Calculated properties

Task: estimate the HISS result for a two-Hf-backed O dangling-bond trap near the amorphous HfO2/single-layer WSe2 interface (1.5 Å into the amorphous HfO2 from interface 1, total charge 0, reaction: O-H + H′2 → O-H′ + HH′) (remark: one path at one site in one model; HSE06 and r2SCAN have different tops; r2SCAN's zero-point terms may not suit the hybrids; not checked against measurements).
Answer: relative energy of the transition structure (zero: neutral passivated defect alone + gaseous H2) 2.07 eV

Q: What does r2SCAN+rVV10 give for an interfacial Si dangling bond with two Si and one Ge neighbours at HfO2/SiO2 on Si0.75Ge0.25(001) coherently strained to Si (0.4 Å into the Si0.75Ge0.25 from interface 1, the upper (001) face of Si0.75Ge0.25 against SiO2, total charge 0, reaction: Si-H + H′2 → Si-H′ + HH′) (remark: one path at one site in one model; more than one step, with one saddle converged; the same calculation in HSE06 missed its lab check)?
A: The relative energy of the transition structure (zero: neutral passivated defect alone + gaseous H2) is 2.38 eV.